[DFT (PBE)] trigonal copper indium aluminum oxide (Cu₂InAlO₄) [#164], (101̄0) facet, 5.4 Å thick: surface energy = 0.52 J/m²
[Stillinger-Weber (force field)] triclinic Cd₆S₆SeTe₃Zn₄ [#1]: volume = 25.4 Å³ per atom
[BLYP] hexagonal Fe₂SeTe [#187]: net magnetic moment = 0.78 μB per atom
[DFT (PBE)] Hf2TiCN2 [P3m1], neutral Hf-on-Ti antisite (next to 6 N), 36-atom cell: density of states within about 0.4 eV of the Fermi level = 0.279 states/eV per atom
[DFT (PBEsol)] platinum(IV) selenide, ultrathin sheet: lattice constant a = 3.700 Å, height between the outermost atoms = 2.591 Å
[MACE-MPA-0 (machine-learned potential)] orthorhombic tungsten molybdenum carbide (WMoC) [#33]: formation energy = -0.11 eV per atom
[r2SCAN meta-GGA] monoclinic GePdPt₃Si₃ [#6], antimony atom occupying a silicon lattice site (next to 1 Pd, 5 Pt and 2 Si), substitution level 1/12: density of states within about 0.4 eV of the Fermi level = 0.255 states/eV per atom
[r2SCAN meta-GGA] GeSi2 [P-1], Bi substituting for Ge (next to 1 Ge and 3 Si), 1 in 8: lattice constant a = 3.933 Å, lattice constant b = 6.813 Å, lattice constant c = 10.36 Å, mean distance from the doped site to its 4 nearest neighbours = 2.643 Å, change in volume per atom = 2.560 %
[DFT (PBEsol)] (010) monoclinic BaCClNS surface [#11], 6.9 Å thick: electron affinity = 1.65 eV
[PET-OMAD-S (machine-learned potential)] trigonal magnesium zinc selenide (MgZnSe₂) [#156]: elastic constant C44 = 14.33 GPa
[DFT (PBEsol)] cubic Ta-Ru compound TaRu₃ [#221], gold atom occupying a ruthenium lattice site, substitution level 1/24 (remark: doubtful: it includes the strain energy of another functional's geometry): substitution energy = -0.03 eV
[DFT (PBEsol)] trigonal copper gallium aluminum oxide (Cu₂GaAlO₄) [#164], at a (0001) biaxial strain of -3%: lattice constant a = 2.824 Å, lattice constant c = 11.50 Å
[r2SCAN+rVV10] bcc molybdenum: density of states within about 0.4 eV of the Fermi level = 0.587 states/eV per atom
[PET-OMAD-S (machine-learned potential)] (112̄0) rhombohedral B₂NP surface [#160], 4.3 Å thick: surface energy = 1.14 J/m²
[SevenNet-0+D3(BJ) (machine-learned potential)] HfSnCl8 [P2]: bulk modulus = 13 GPa
[DFT (PBE)] (0001) rhombohedral scandium sesquioxide surface [#167], 4.7 Å thick (remark: doubtful: it includes the strain energy of another functional's geometry): surface energy = 1.48 J/m²